First-principles data

Calculations on a Ga atom (bonded to 4 O; 1.57 Å from the defect) at an O vacancy with one H 2.9 Å away (charge -1; as H on metal; the missing O was bonded to 3 Ga; the metals nearest to the vacant site are Ga at 1.3 Å, Ga at 1.6 Å, Ga at 2.6 Å, Ga at 3.5 Å and Ga at 3.5 Å) in a-Ga2O3 with r2SCAN meta-GGA (remark: such values missed their lab check; a learned potential made the glass; metals trap two of the electrons) yield a ⁷¹Ga quadrupolar coupling constant C_Q of 22.3 MHz and a quadrupolar asymmetry parameter η_Q of 0.37.

Calculations on a Ga atom (bonded to 4 O at 1.78 to 1.90 Å) (the lower in coupling of 2 such) in amorphous Ga-Zn mixed oxide with a molar Ga-to-Zn ratio of 2:1 (defect-free, melt-quenched sample 7) with r2SCAN with semicore states (remark: such values missed their lab check; a learned potential made the glass) yield a ⁷¹Ga quadrupolar coupling constant C_Q of -20.1 MHz.

Calculations on a Ga atom (bonded to 4 O at 1.83 to 1.88 Å) (the higher in coupling of 2 such) in amorphous oxide with a metal composition of In:Ga:Zn = 2:3:1 (defect-free, melt-quenched sample 5) with LAK on r2SCAN geometries (remark: such values missed their lab check; a learned potential made the glass) yield a ⁷¹Ga quadrupolar coupling constant C_Q of 11.6 MHz.

Calculations on a Ga atom (bonded to 4 O; 3.89 Å from the defect) at an O vacancy (charge +2; the missing O was bonded to 2 In and 2 Ga; nearest metals Ga at 1.7 Å, Ga at 2.2 Å, In at 2.5 Å, In at 2.9 Å and Ga at 3.1 Å) in amorphous In-Ga mixed oxide with a molar In-to-Ga ratio of 1:5 with r2SCAN meta-GGA (remark: such values missed their lab check; a learned potential made the glass; includes a lasting rearrangement of the glass) yield a ⁷¹Ga quadrupolar coupling constant C_Q of 19.4 MHz and a quadrupolar asymmetry parameter η_Q of 0.81.

With HSE06 on r2SCAN geometries, we obtain for a Ga atom (with a share of the trapped electrons; neighbours O at 1.86, 1.97 and 1.98 Å; nearest metal Ga at 2.51 Å; 1.26 Å from the defect) at an O vacancy (charge 0; the missing O was bonded to 3 Ga; nearest metals Ga at 1.3 Å, Ga at 1.4 Å, Ga at 3.0 Å, Ga at 3.2 Å and Ga at 3.5 Å) in amorphous Ga-Zn mixed oxide with a molar Ga-to-Zn ratio of 5:1 (remark: such values missed their lab check; a learned potential made the glass; includes a lasting rearrangement of the glass) a ⁷¹Ga quadrupolar coupling constant C_Q of 31.2 MHz and a quadrupolar asymmetry parameter η_Q of 0.63.

Calculations on a Ga atom (bonded to 4 O; 3.88 Å from the defect) at interstitial H (charge -1; as H on metal; nearest metals In at 1.9 Å, In at 2.1 Å, Ga at 2.8 Å, In at 3.0 Å and Ga at 3.0 Å) in amorphous In-Ga-Zn oxide (In:Ga:Zn = 1:4:1) with HSE06 on r2SCAN geometries (remark: such values missed their lab check; a learned potential made the glass; usually not the lowest form at this charge) yield a ⁷¹Ga quadrupolar coupling constant C_Q of 25.3 MHz.

With LAK on r2SCAN geometries, we obtain for a Ga atom (bonded to 4 O; 3.72 Å from the defect) at an O vacancy holding two H (charge +2; as one H on metal and a hydroxyl; the missing O was bonded to 3 Ga; nearest metals Ga at 2.0 Å, Ga at 2.1 Å, Ga at 2.3 Å, Ga at 2.8 Å and Ga at 3.1 Å) in amorphous In-Ga oxide (In:Ga = 1:2) (remark: such values missed their lab check; a learned potential made the glass) a ⁷¹Ga quadrupolar coupling constant C_Q of -26.5 MHz.

Calculations on a Ga atom (bonded to 4 O; 3.44 Å from the defect) at an O vacancy (charge 0; the missing O was bonded to 2 Ga and 1 Zn; nearest metals Zn at 1.4 Å, Ga at 1.7 Å, Ga at 3.0 Å, Ga at 3.1 Å and Ga at 3.4 Å) in amorphous Ga-Zn mixed oxide with a molar Ga-to-Zn ratio of 1:1 with LAK on r2SCAN geometries (remark: such values missed their lab check; a learned potential made the glass) yield a ⁷¹Ga quadrupolar coupling constant C_Q of 13.6 MHz.